Compound, System, Method, Remark, Bader effective charge of hafnium in the ground state [e], "Bader charge on Hf in the core-hole state, including the charge of the hole [e]"
"aminated monoclinic HfO2(001), with 3.8 bridging NH2 and 3.8 bridging OH per nm²", "surface Hf atom (bonded to 5 O and N, and to F of the adsorbate; 1.1 Å below the adsorbate-free surface's top heavy atom; Hf-O 2.08 to 2.32 Å, Hf-N 2.23 Å, Hf-adsorbate F 1.97 Å) beside reacted ClF3 (split into ClF (with no bond to the surface) and 2 × F (on Hf)), coverage 0.95 per nm²", r2SCAN on r2SCAN+rVV10 geometries, "the surface is metastable, as it has a lower form; other products may be lower", 2.68, 2.83